| formula | system | functional | remark | result |
|---|---|---|---|---|
| Ru(cyclo[CCHCHCHCH]) adsorbed on Ru(0001) precovered with 3.9 O per nm² | 1.02 nm² cell | rev-vdW-DF2 | this method missed its lab check on clean surfaces | formation energy E<sub>f</sub> with respect to solid ruthenium and gaseous CH<sub>4</sub> and H<sub>2</sub> 6.37 eV; adsorption energy penalty vs. the clean surface (positive = weaker binding) 0.98 eV |
| SiIOC(CH<sub>3</sub>)(CHC(CH<sub>3</sub>)(O)) on the Co/Si-terminated CoSi<sub>2</sub>(110) surface | - | optB88-vdW//rev-vdW-DF2 | the same calculation in rev-vdW-DF2 missed its lab check | ΔE<sub>form</sub> against gas-phase CH<sub>4</sub>, H<sub>2</sub>O, SiH<sub>4</sub>, HI and H<sub>2</sub> 1.89 eV |
| interstitial H near the interface of amorphous HfO2 on amorphous InGaZn4O7 | 0.7 Å into the amorphous HfO2 from interface 2, bonded to 1 O at charge +1, bonded to 1 In + 1 Zn at charge -1, Fermi level at the VBM of amorphous InGaZn4O7, against H2 molecules | HSE06 | one site in one model; not checked against measurements | formation energy of the +1 charge state -3.66 eV |
| Ni(CH3CH(CH3)NCHCHNC(CH3)CH3)(iPr-dad) adsorbed on Al/Ni-terminated NiAl(110) | iPr-dad: 1,4-diisopropyl-1,4-diazabutadiene | r²SCAN+rVV10//rev-vdW-DF2 | the same calculation in rev-vdW-DF2 missed its lab check | formation energy w.r.t. Ni(s) + CH<sub>4</sub>(g) + NH<sub>3</sub>(g) + H<sub>2</sub>(g) 15.61 eV |
| hydrogen interstitial (H_i) in the vicinity of the interface between HfO<sub>2</sub>/SiO<sub>2</sub> and Si<sub>0.75</sub>Ge<sub>0.25</sub>(001) coherently strained to silicon | 1.6 Å into the amorphous SiO2 from interface 4, the lower (001) face of Si0.75Ge0.25 against SiO2, bonded to 1 O at charge +1, bonded to 1 Si at charge -1, Fermi level at the VBM of Si0.75Ge0.25, against H2 molecules | HISS | one site in one model; not checked against measurements | formation energy of the +1 charge state 0.78 eV |
| N_O defect in a-In-Zn-O (In/Zn = 1/5) | on a fourfold O site with Zn (1.98, 2.01 Å) and In (2.16, 2.23 Å) neighbors in the pristine host, Fermi energy at the conduction band edge, with respect to ½N<sub>2</sub> and ½O<sub>2</sub> | HISS | a learned potential made the glass; not checked against measurements, and a related check on crystals missed; a single hole may be bound too weakly; one site in one model | energy required to form the defect in charge state 0 4.87 eV |
| SiCl2I adsorbed on Ru/Si-terminated CsCl-type RuSi(110) | - | r²SCAN+rVV10//rev-vdW-DF2 | the same calculation in rev-vdW-DF2 missed its lab check | formation energy referenced to gas-phase HCl, SiH<sub>4</sub>, HI and H<sub>2</sub> -4.33 eV |
| Mo(CH3)Cl adsorbed on Mo(110) | - | RPBE//rev-vdW-DF2 | the same calculation in rev-vdW-DF2 missed its lab check | formation energy w.r.t. Mo(s) + CH<sub>4</sub>(g) + HCl(g) + H<sub>2</sub>(g) -0.29 eV |